B2CoMn (Pmn21) by WC -> density of states within about 0.2 eV of the Fermi level 0.490 states/eV per atom, spin polarisation near the Fermi level -46.76 %, largest spin moment on one atom 1.734 μB